Simulation summary

r2SCAN gives an Ag-for-Ir substitution in IrHf2 (I4/mcm) (Ag doping level: 12.5%) a density of states within about 0.4 eV of the Fermi level of 0.907 states/eV per atom.
r2SCAN predicts that PdRh8 (I4/mmm) has a density of states within about 0.2 eV of the Fermi level of 1.421 states/eV per atom.